First-principles data

Q: What does HISS give for Al on Ga's site near the interface of amorphous Al2O3 on amorphous InGaZnO4 (0.4 Å into the amorphous InGaZnO4 from interface 1) (remark: one site in one model; shallow levels aren't counted)?
A: The stable charge across the gap of amorphous InGaZnO4 is 0.00 e.

Task: estimate the TASK result for interstitial H near the interface of amorphous SiO2 on amorphous InGaZnO4 (4.0 Å into the amorphous InGaZnO4 from interface 2, bonded to 1 O at charge +1, bonded to 1 Ga at charge -1) (remark: one site in one model; shallow levels aren't counted; its depth differs with its charge).
Answer: stable charge across the gap of amorphous InGaZnO4 1 e